compound	space group	theory	formation energy [eV atom⁻¹]
NbMoF$_8$	Cmmm	r2SCAN+U+rVV10	-3.00